DFT results

Within PBE, SnGeSeTe (R3m) (+1.12% shear strain between [0001] and [1-100]) is found to have an average nearest-neighbor distance of 2.865 angstrom, a minimum first-shell coordination distance d_min of Te of 2.868 angstrom and a longest Te–X distance (X = first-shell neighbor) of 2.881 angstrom.